Simulation summary

At the r²SCAN+rVV10 shifted to the HSE06 gap level, C8H9F2N3O4 (P21) shows an absorption threshold for vertical transitions at α = 1 μm⁻¹ of 4.50 eV, a computed absorption onset energy minus bandgap of 0.00 eV, an absorption threshold for vertical transitions at α = 10 μm⁻¹ of 4.61 eV, an optical absorption coefficient for vertical transitions at a wavelength of 589 nm of 0.00 per μm and an ideal solar conversion efficiency of a 0.5 micron thick PV cell without phonon-assisted absorption of 0.0 %.